Calculated properties

Crystal & Case & Method & Remark & Result \\
\hline
interstitial H in amorphous In-Ga-Zn-O with an In:Ga:Zn atomic ratio of 2:1:2 & charge +1, as a hydroxyl whose O is bonded to Zn at 2.03 Å, In at 2.15 Å, In at 2.29 Å, with the next O 1.61 Å from H & r²SCAN & a learned potential made the glass; this method's wavenumbers just missed their lab check & harmonic O–H bond-stretching wavenumber 2833 cm⁻¹; O–H bond distance 1.011 Å; Bader atomic charge of H 0.63 e \\
AlCl3 adsorbed on AlN(10-10) carrying a single OH on every top-layer Al and a single H on every top-layer N & coverage 1.08 per nm², intact & RPBE-D3//r²SCAN+rVV10 & not checked against measurements; counts from the monomer, though the vapour can be largely dimers; the surface is metastable, as it has a lower form; a bond of the surface opens & binding energy to the surface (negative if bound) -1.87 eV \\
gas-phase dissociative electron attachment e⁻ + TaCl3(NMe2) → TaCl2(NMe2)⁻ + Cl & - & ωB97M-V//ωB97X-D3(BJ) & not checked against measurements; a ground state's spin is unsure & thermodynamic energy threshold E$_{thr}$ at 0 K 3.73 eV \\
amorphous Ga-Zn oxide (Ga:Zn = 1:2) & Zn atom (bonded to 4 O at 1.91 to 2.00 Å), defect-free, quenched sample 2 & LAK on r²SCAN geometries & such values missed their lab check; a learned potential made the glass & ⁶⁷Zn NMR quadrupolar coupling parameter C_Q -16.9 MHz \\
amorphous InGaZnO$_4$ & O atom (neighbours Zn at 1.96 Å (which has 4 O), Zn at 1.97 Å (4 O), In at 2.06 Å (4 O); 2.31 Å from the defect) at interstitial H (charge -1; as H on metal; nearest metals In at 1.8 Å, Zn at 2.0 Å, In at 2.2 Å, In at 2.7 Å and Zn at 2.8 Å) & HSE06 ΔSCF on r²SCAN geometries & not checked against measurements; a learned potential made the glass; usually not the lowest form at this charge; without the cell's charged background, about 0.2 eV higher per unit of positive charge & ΔE$_B$(O 1s) with respect to the pristine-film O average -0.83 eV \\
SiHCl$_3$ on O-terminated TiN(111), with a full O layer occupying the next N layer's sites & coverage 1.08 per nm², intact & r²SCAN+rVV10 & an idealized termination & deformation energy of the surface 0.00 eV; adsorbate strain energy (distortion/interaction analysis) 0.00 eV; E$_{int}$ between the deformed adsorbate and surface -0.41 eV; change in nonlocal dispersion energy on adsorption -0.33 eV; ΔZPE_ads 0.01 eV; highest harmonic wavenumber of the adsorbate 2299 cm⁻¹ \\
oxygen-vacancy–nitrogen complex near the interface of an amorphous HfO$_2$ film on amorphous InGa$_3$Zn$_2$O$_8$ & 2.5 Å into the amorphous InGa3Zn2O8 from interface 1 & r²SCAN & one site in one model; includes a wider rearrangement of the stack; a lower structure may be missing; its depth differs with its charge; not checked against measurements & ΔE of the passivation reaction with N$_2$ molecules as reference, E$_F$ = midgap of a-InGa$_3$Zn$_2$O$_8$ (ΔE < 0 exothermic) 1.12 eV; DFT reaction energy of NH$_3$ passivation with 3/2 H$_2$ by-product, E$_F$ at mid-gap in amorphous InGa$_3$Zn$_2$O$_8$ (negative values exothermic) 2.11 eV \\
AlCl3 adsorbate on Al-terminated γ-TiAl (110) & - & optB88-vdW//rev-vdW-DF2 & the same calculation in rev-vdW-DF2 missed its lab check & ΔE$_{ads}$ (negative for stable adsorption) -2.00 eV; E$_{form}$ (ref. Al(s), HCl(g), H$_2$(g)) -5.28 eV \\
the reaction IrF* → Ir* + F* on Ir(211) precovered with 11.0 O per nm² & 1.09 nm² cell & harmonic transition-state theory on r²SCAN+rVV10//rev-vdW-DF2 & the same calculation in rev-vdW-DF2 missed its lab check on clean surfaces' barriers; the layer rearranges into a higher form than its reference, and a lower one may exist; an adsorbed state may be short-lived; the barrier may be too high, as the path starts above the reactants' lowest state; the search may have missed a lower arrangement of the layer & base-10 logarithm of the per-site reverse rate constant in s⁻¹ at 300 °C and unit coverages 10.1 \\
Hf$_{0.5}$Zr$_{0.5}$O$_2$ in the polar orthorhombic Pca2_1 structure with Al replacing 3.12% and Ga replacing 3.12% of the cations, charge-balanced by vacancies on 1.56% of the O sites & stress-free, one quasi-random Hf15Zr15AlGaO63 cell, uniform polarization reversal through the tetragonal structure & r²SCAN+rVV10 & the tetragonal structure is distorted & V‡ per cation site 33.49 Å3; theoretical E$_{gap}$ (at the transition state) 4.02 eV \\
isolated system of one neutral sulfur atom and one neutral strontium atom & lowest electronic state found, spin-unrestricted & scalar-relativistic LDA & unlike r2SCAN's & number of unpaired electrons (n$_α$ − n$_β$) at r = 1.2 Å 0.00; number of unpaired electrons (n$_α$ − n$_β$) at r = 1.4 Å 0.00 \\
Co-for-Al substitution at the Σ5 (310)[001] symmetric tilt grain boundary in RuAl of CsCl type & substituting for Al 0.9 Å from the boundary plane, one solute atom per 0.84 nm² & r²SCAN & not checked against measurements & solute segregation energy, referenced to a substitutional site in bulk RuAl (negative values favour segregation) -0.06 eV \\